Compound & Space group & System & Method & Result \\
\hline
CaLu2O4 & Pnma & - & r²SCAN with spin-orbit coupling, ΔSCF scaled to measurement & energy of Sb³⁺'s A band in absorption 3.52 eV; energy of Sb³⁺'s emission 2.04 eV \\
Lu2SF4 & P4/mbm & ion: Sb3+ & r²SCAN with spin-orbit coupling, ΔSCF scaled to measurement & energy of Sb³⁺'s A band in absorption 3.9 eV \\